Formula  Space group  System  Functional  Remark  Result
Zn2ScLa  No. 225  -  PET-OMAD-S (machine-learned potential)  without LO-TO splitting  highest-frequency Γ mode without LO–TO splitting 160 cm⁻¹
GaMo2C  No. 160  -  HSE  doubtful: it includes the strain energy of another functional's geometry  formation energy -0.14 eV atom⁻¹
ordered In0.5Ga0.5S0.5Te0.5  No. 164  (0001)-plane biaxial strain: -1.5%  rVV10  -  softest optical mode frequency at q = 0 (negative if unstable) 18.92 cm⁻¹
BiKRbCs  No. 216  -  GGA-PBEsol  -  Poisson's ratio (Voigt–Reuss–Hill average) 0.246; longitudinal sound velocity vl (polycrystalline) 2.191 km s⁻¹; S-wave velocity of the polycrystalline material 1.272 km s⁻¹; Debye temperature from elastic constants 119.9 K
BeMn3Te4  Cm  -  PBEsol+DMFT  -  maximum long-time d-shell magnetic moment in the paramagnetic phase 4.743 μB; maximum equal-time d-shell moment 4.769 μB
Cu2GeS2Te  No. 44  [010] axis strained uniaxially by +1%  r²SCAN  -  atomic volume 21.0 Å³/atom
D019 InTi3  -  -  r²SCAN  -  electrical resistivity at 300 K 68.0 μΩ·cm
Ga3Sc2La  No. 123  (001)-plane biaxial strain: +1.6%  HSE  -  calculated band gap Eg 0.00 eV
YLaPdCu  F-43m  on the lattice of YScPdCu  GGA-PBEsol  -  electronic density of states near the Fermi level (within about 0.2 eV) 0.793 states/eV per atom; mean magnitude of the group velocity on the Fermi surface 4.082 10⁵ m/s; direction-averaged ωp 5.287 eV; bulk resistivity × MFP, directional mean 9.179 10⁻¹⁶ Ω m²
BiInO4  No. 63  -  r2SCANh  -  calculated band gap Eg 1.31 eV
ZnMn2Sc3  No. 123  -  GGA-PBEsol  -  electronic density of states near the Fermi level (within about 0.2 eV) 1.226 states/eV per atom; spin polarization near EF -65.41 %; GH 37.97 GPa; E_VRH 99.03 GPa; elastic tensor component C11 124.5 GPa; elastic tensor component C12 63.90 GPa
HgCu2Br2I2  No. 1  -  GGA-PBEsol  -  softest optical mode frequency at q = 0 (negative if unstable) 32.87 cm⁻¹
HfNbPd4  Pmmm  -  r²SCAN  -  atomic volume 16.4 Å³/atom
GeIn2Te4  No. 166  cell parameters taken from GeBi2Te4  r2SCAN+rVV10  without LO-TO splitting  highest-frequency Γ mode without LO–TO splitting 155 cm⁻¹
CdLi2SiSeS2Te  No. 1  -  r²SCAN  -  calculated band gap Eg 2.12 eV
Ta2P3  P-6m2  -  MACE-MPA-0 (machine-learned potential)  -  elastic tensor component C44 65.01 GPa; Poisson's ratio (Voigt–Reuss–Hill average) 0.293; longitudinal sound velocity vl (polycrystalline) 5.060 km s⁻¹; S-wave velocity of the polycrystalline material 2.737 km s⁻¹; Debye temperature from elastic constants 357.2 K
RhCaGe3  No. 107  -  HSE  -  calculated band gap Eg 0.00 eV
ScSr2O3Cl  No. 129  [110] axis strained uniaxially by +1.5%  GGA-PBEsol  -  softest optical mode frequency at q = 0 (negative if unstable) 27.36 cm⁻¹; average high-frequency dielectric constant 3.907; static refractive index n(0) averaged over directions 1.977
Au2RuV  No. 123  -  LDA  doubtful  electronic density of states near the Fermi level (within about 0.4 eV) 0.838 states/eV per atom; spin polarization near EF 66.47 %; highest spin magnetic moment among all atomic sites 1.529 μB
AuPS2  No. 6  (100)-plane biaxial strain: -1%  DD-r2SCANH  -  calculated band gap Eg 1.79 eV
AlGe2Sb  No. 122  (001)-plane biaxial strain: -0.8%  optB86b-vdW  -  atomic volume 26.9 Å³/atom
MgCu2SiS4  Pmn21  +1% biaxial strain in the (001) plane  r²SCAN  -  strain energy per atom 1.692 meV atom⁻¹; mean biaxial stress (tension positive) 1.445 GPa
TaNi2Ga  P4/mmm  -  r²SCAN  -  electrical resistivity at 300 K 13.7 μΩ·cm
PbMgLi2Se4  No. 82  -  SevenNet-l3i5 (machine-learned potential)  -  elastic tensor component C44 14.71 GPa; Poisson's ratio (Voigt–Reuss–Hill average) 0.324; longitudinal sound velocity vl (polycrystalline) 3.132 km s⁻¹; S-wave velocity of the polycrystalline material 1.599 km s⁻¹; Debye temperature from elastic constants 176.5 K
ZnIrY  No. 63  -  r²SCAN  -  electron-phonon coupling strength λ 0.386; electronic mean free path ℓ at 300 K 6.215 nm
ordered In0.2Ga0.6Al0.2P  No. 8  -  r2SCAN-L  -  directionally averaged hole effective mass (harmonic mean) 0.427 m_0
Ge2BiInTe5  Cm  -  HSE  -  calculated band gap Eg 0.67 eV
In4Pt  No. 221  -  r2SCAN-L  -  atomic volume 28.5 Å³/atom
Pt2Pd4Ge3  No. 38  -  PET-OMat-S (machine-learned potential)  -  formation energy -0.50 eV atom⁻¹
Ta4C2PS  No. 187  cell parameters taken from V4C2PS  SOGGA11  -  calculated band gap Eg 0.00 eV
Mo2NbSe2Te4  No. 156  -  vdW-DF3-opt1  -  atomic volume 24.7 Å³/atom
GaCd2LiS4  No. 121  (001)-plane biaxial strain: -3%  HSE03  without LO-TO splitting  highest-frequency Γ mode without LO–TO splitting 361 cm⁻¹